DFT results

crystal  symmetry  system  theory  remark  result
fcc Ir(111)/Ir(111) interface with 3.5 × 10¹⁴ B atoms/cm² between the two sides  -  layers listed bottom to top, parallel close-packed rows, the two electrodes aligned  r²SCAN + Landauer transport  this method missed its lab check on sharp joins of pure metals; an idealized interface  resistance-area product 0.144 fΩ m²; electron reflection coefficient R (mean) 21.4 %; specific Landauer conductance (per unit area) 1.490 ×10¹⁵ S/m²
Mg  Im-3m  -  LAK  not checked against measurements; the lattice has imaginary phonons at 295 K in one or more functionals  spin-summed Fermi surface area 33.2 Å⁻²; v_F (Fermi-surface average) 12.8 ×10⁵ m/s; density of states at the Fermi level 0.378 states/(eV atom)
polar o-phase of Hf0.5Zr0.5O2 (Pca2₁)  -  film orientation (111), biaxial strain +2%, alloy model: one Hf16Zr16O64 SQS, domain state: single, tensor axes: 1 = long axis, 3 = P direction from the fluorite reference  LDA  not checked against measurements  elastic stiffness constant C44 85 GPa; elastic stiffness constant C55 81 GPa; elastic stiffness constant C66 122 GPa
reaction Mo((CH3)3CN)2(N(CH3)2)2* → Mo((CH3)3CN)2(CH3NCH2)(N(CH3)2)* + H* on Si-terminated tetragonal MoSi2(112)  -  -  optB88-vdW//rev-vdW-DF2  the same calculation in rev-vdW-DF2 missed its lab check; the surface itself rearranges; the barrier may be far too high, as the path may not begin at the reactant's lowest pose  reaction barrier measured from the adsorbed reactant 1.39 eV; E_TS relative to the gas-phase reactant -1.86 eV
Ca-doped polar orthorhombic Hf0.5Zr0.5O2 (Pca2₁) with Ca on 3.12% of cation sites and charge-compensating vacancies on 1.56% of O sites  -  biaxially strained (-3%) (001) film, single Zr16Hf15CaO63 SQS, coherent polarization reversal by exchange of the polar and nonpolar spacer layers  LDA  not checked against measurements  ferroelectric switching barrier 53.5 meV per formula unit; energy difference between the reversed and initial states at fixed dopant positions 27.6 meV per formula unit; P_s along c (ΔP/2) 58.9 μC/cm²
electron-impact fragmentation of SnCl2(C2H4) gas into the anion SnCl2⁻ and the cation C2H4⁺  -  -  CCSD(T)//ωB97X-D3(BJ)  not checked against measurements  minimum energy thermochemically required for the reaction at 0 K 9.19 eV
B at the symmetric (11-21)[1-100] tilt GB in Ru (hcp)  -  solute coverage 1.19 atoms/nm²  RPBE  the same calculation in r2SCAN missed its lab check  lowest segregation energy E_seg,min with respect to the most stable solute site in bulk Ru (negative if bound) -0.32 eV
Si(111), with one H on each top Si atom  -  etch step (*Si)GeCl3 → *SiCl + GeCl2(g) (GeCl2 leaving), 1.15 nm² cell  r²SCAN+rVV10  this method missed its lab check on desorption  ΔE_r (final state: separated products) 0.79 eV; desorption energy E_des of the volatile product 0.35 eV
cubic gallium antimonide  -  Ti substitutional on Ga (Ti_Ga)  r²SCAN+rVV10 with HSE06 band edges  an unsure finite-size correction; unreliable, as a larger cell changes the relaxation energy greatly; this method missed its lab check on levels  E_rel (h⁺ capture at q = -1) 0.05 eV
α-stannous oxide  P4/nmm  Nb substitutional on Sn (Nb_Sn), growth conditions chosen to minimise the dopant's formation energy, chemical potentials of -3.07 eV (Nb) and 0 eV (Sn) referenced to the elements  r²SCAN+rVV10 with HSE06 band edges + a hydrogenic model with r²SCAN's band mass  an unsure finite-size correction; not checked against measurements  formation energy at the VBM for charge state 0 3.22 eV
HBr adsorbed on hydroxylated monoclinic HfO2(001), with 7.6 bridging OH per nm²  -  coverage 0.95 per nm², reacted: split into Br (on Hf) and H (on O), 1 Br-H bond opened  r²SCAN+rVV10  not checked against measurements; other products may be lower  reactive adsorption energy relative to the gas-phase molecule (negative = exothermic) -1.71 eV
gas-phase formation of the bare B⁺ ion via e⁻ + B(SiH3) → B⁺ + SiH3 + 2e⁻  -  -  ωB97M-V//ωB97X-D3(BJ)  not checked against measurements; a structure keeps a stray imaginary mode  minimum energy thermochemically required for the reaction at 0 K 10.83 eV